Computed values

- GeSeTh (space group I4/mmm), using the ThGeTe cell parameters: LDA near-Fermi-level density of states (DOS, window half-width ≈ 0.2 eV) 0.197 states/eV per atom
- ordered Ga₀.₅Al₀.₅P (space group P4̄m2): r2SCAN+D3(BJ) bulk elastic modulus 93 GPa
- Be (space group P6₃/mmc): PBE bulk elastic modulus 140 GPa; vs measured: bulk modulus 115 GPa (polycrystal, grade I-701-H)
- ordered In₀.₄Ga₀.₆Sb (space group R3m): PET-OMat-S (machine-learned potential) lowest zone-centre optic mode frequency (negative when imaginary) 26.05 cm-1
- ZrTi5N4O6 (space group Cm), -1% biaxial strain in the (001) plane: PBE (remark: doubtful) conduction-band effective mass 1.18 m_0
- NbMoN2 (space group P-3m1), +1% biaxial strain in the (11-20) plane: PET-OMAD-S (machine-learned potential) mean atomic volume 10.3 Å3/atom
- Ta3Nb3Ge2 (space group R32): LAK (remark: doubtful: it includes the strain energy of another functional's geometry) formation energy per atom -0.19 eV atom⁻¹
- MoNi (space group P4/mmm), biaxially strained by -0.8% in the (001) plane: MACE-MPA-0 (machine-learned potential) mean atomic volume 13.1 Å3/atom
- K2Sn2AsSb (space group P3m1), -1% uniaxial strain along [1-100]: PET-OMAD-S+D3(BJ) (machine-learned potential) mean atomic volume 31.0 Å3/atom
- TiSnS3Se (space group P3m1), +0.8% biaxial strain in the (0001) plane: PBE+D3(BJ) a-axis lattice constant 3.587 angstrom, c-axis lattice parameter 11.50 angstrom, density 4.427 g/cm3, average nearest-neighbour interatomic distance 2.524 angstrom, min. Se–1NN distance 2.597 angstrom, first-shell Se bond distance (max.) 2.597 angstrom
- FeO₂SSr (space group P4/mmm): PET-OMat-S (machine-learned potential) (remark: without LO-TO splitting) highest Γ-point phonon frequency 370 cm-1
- Rh2CoPtAl4 (space group Cmmm): r2SCAN magnetic moment 0.16 Bohr magnetons per atom
- In2SeS, sheet, +2% biaxial strain in its plane: HSE03 calculated band gap Eg 1.83 eV
- BaCaMn₂O₆ (space group P4/mmm): LDA (remark: not the ground state) magnetic moment 0.59 Bohr magnetons per atom
- PdNi2 (space group P-3m1): EAM (force field) bulk elastic modulus 144 GPa
- ordered Hf₀.₁₂₅Zr₀.₈₇₅N (space group C2/m), biaxially strained by -2.25% in the (001) plane: PBEsol mean atomic volume 11.4 Å3/atom
- FeRu (space group Cmmm): PBEsol near-Fermi-level density of states (DOS, window half-width ≈ 0.2 eV) 1.279 states/eV per atom, avg. Fermi velocity vF 3.576 10⁵ m/s, spin polarisation of the electronic states near the Fermi level 6.72 %, maximum spin magnetic moment on a single atom 2.747 μB
- AgCuS (space group Cmcm), -3.6% (010) biaxial strain, out-of-plane dimension fixed: PET-OMAD-S+D3(BJ) (machine-learned potential) (remark: doubtful: it relaxed to a cell whose proportions differ from the given one's by over 8%; without LO-TO splitting) highest Γ-point phonon frequency 348 cm-1
- Fe2SbTe (space group P-6m2), -1.6% uniaxial strain along [0001]: r2SCAN magnetic moment 0.84 Bohr magnetons per atom
- HfN₄TiZr₂ (space group Pmm2), biaxially strained by +3% in the (001) plane: LDA calculated band gap Eg 0.00 eV
- Pd5Ga3 (space group Pbam): PW91 near-Fermi-level density of states (DOS, window half-width ≈ 0.4 eV) 0.320 states/eV per atom
- LiAgCl3 (space group R3c): PBE density 3.380 g/cm3, average nearest-neighbour interatomic distance 2.569 angstrom, a-axis lattice constant 6.483 angstrom, c-axis lattice parameter 17.91 angstrom, mean distance between the Cl site and its first-shell neighbors 2.565 angstrom
- Cr₃Hf₉PW (space group P6₃/mmc): PBE formation energy per atom -0.22 eV atom⁻¹
- Si₃V (space group Pm3̄n): SevenNet-l3i5 (machine-learned potential) formation energy per atom -0.15 eV atom⁻¹